Computed values

| Compound | Symmetry | Case | Functional | Remark | Conduction-band effective mass [m_0] | experimental value |
|---|---|---|---|---|---|---|
| C2H6N4Se2 | P21/c | +1.5% biaxial strain in the (001) plane | r²SCAN | - | 2.98 | - |
| TeAsCl | C2/m | - | MGGAC | - | 0.34 | - |
| Cs2H2Te | C2/c | +2% biaxial strain in the (010) plane | HSE06 | - | 0.61 | - |
| GeSiCSn | I2<sub>1</sub>2<sub>1</sub>2<sub>1</sub> | ε_[010] = -1%, uniaxial | PBEsol | doubtful: the gap is so narrow that the bands may be inverted | 0.29 | - |
| dimagnesium carbide | Fm-3m | ε<sub>biax</sub> = -0.75% in the (001) plane | PBEsol | doubtful | 0.26 | - |
| Mg<sub>2</sub>Zn<sub>2</sub>SiGeO<sub>8</sub> | Cm | under 12 GPa | PBEsol | - | 0.33 | - |
| Be<sub>3</sub>Zn<sub>3</sub>SeTe<sub>5</sub> | P3m1 | - | PBEsol | - | 0.18 | - |
| LaSH | P-6m2 | - | LDA (VWN) | - | 0.37 | - |
| NaLiBeGeSe4 | I-4 | +0.5% uniaxial strain along [001] | r²SCAN | - | 0.69 | - |
| digallium pentatelluride | I4/m | ε_[100] = +3%, uniaxial | HSE06 | doubtful | 0.21 | - |
| wurtzite zinc telluride | P6<sub>3</sub>mc | - | WC | - | 0.08 | ZnTe (cubic (Td), F-43m): electron mass = 0.12 m_e (single crystal) |
| BiPO4 | I41/a | - | HSE06 | - | 0.62 | - |